crystal & theory & shortest distance across [Å] & interface dipole [eV] \\
\hline
Fd-3m LaRu2(111) on P63/mmc MoS2(0001) & r2SCAN+rVV10 & 2.62 & -1.85 \\